DFT results

We ran r2SCAN meta-GGA on monoclinic Lu2C2N4O in C2/c, monoclinic and found that its volumetric mass density is 7.301 g/cc, its mean nearest-neighbour distance is 1.565 Å, its unit-cell parameter a is 12.62 Å, its lattice parameter b is 5.762 Å, its c is 5.747 Å and its conventional unit-cell parameter β is 103.8 °.
When Ca2OSe in P4/nmm is calculated with HSE03, the theoretical band-gap energy is 3.32 eV.
When trigonal Cu2Ni3Ag in P-3m1, trigonal (at the lattice parameters of CoNi3Cu2) is calculated with HSE06 hybrid DFT (remark: doubtful: the cell isn't fully relaxed), the density of states N(E) averaged over approximately EF ± 0.4 eV is 0.235 states/eV per atom, the spin polarization ratio near the Fermi energy is 5.48 % and the largest local spin magnetic moment μ_spin is 0.907 Bohr magnetons.
When tetragonal NiPd2Pt2Co3 in P-4m2, tetragonal is calculated with PBEsol+SOC, the magnetic moment is 0.98 μB per atom.
We ran HSE06+D3 on triclinic C9H8BrNO2 in P-1, triclinic and found that its first-shell H bond distance (max.) is 1.093 Å.
We ran HSEsol on Ba2HgP2 in Cmc21 and found that its theoretical direct gap Eg,dir is 0.900 eV.
We ran LDA (VWN) on trigonal SnAs4Se7 in P-3m1, trigonal (at the lattice parameters of SnSb4Se7) and found that its density of states N(E) averaged over approximately EF ± 0.4 eV is 0.313 states/eV per atom.
When CdPbF6 in R-3 is calculated with PET-MAD-S 1.6+D3(BJ) (machine-learned potential), the V/N is 12.0 Å³ per atom.
When SrAg2F8 in I422 is calculated with r2SCAN meta-GGA (remark: doubtful: two programs disagree under PBEsol), the reflectivity at 589 nm is 10.11 %.
We ran r2SCAN meta-GGA on tetragonal ordered Ge0.875Si0.125 in P-4m2, tetragonal (+2% strain along the [100] axis, no transverse cell relaxation) (remark: without LO-TO splitting) and found that its highest optical phonon frequency at Γ is 391 1/cm.
When tetragonal ordered Hf0.2Zr0.8N in I4/mmm, tetragonal (under biaxial strain of +1.5% in the (110) plane) is calculated with LDA (VWN), the density of states N(E) averaged over approximately EF ± 0.2 eV is 0.335 states/eV per atom.
When tetragonal WZn3N4 in I-42m, tetragonal is calculated with r2SCAN meta-GGA, the theoretical direct gap Eg,dir is 2.644 eV.
We ran DFT (PBEsol) on hexagonal Ir6VTi in P-6m2, hexagonal and found that its E_f is -0.59 eV atom⁻¹.
When tetragonal ordered Zn0.5Cd0.5Te in P-4m2, tetragonal is calculated with DFT (PBEsol), the bulk modulus B0 is 46 GPa.
We ran DFT-LDA on hexagonal PdTiGe in P-6m2, hexagonal and found that its density of states N(E) averaged over approximately EF ± 0.2 eV is 0.554 states/eV per atom, its avg. Fermi velocity vF is 3.377 10⁵ m/s and its structural energy difference relative to the Pnma form is 68.73 meV atom⁻¹.
When rhombohedral CdNaCl3 in R-3, rhombohedral (at the lattice parameters of NaCdBr3) is calculated with DFT (PBEsol), the theoretical band-gap energy is 3.32 eV.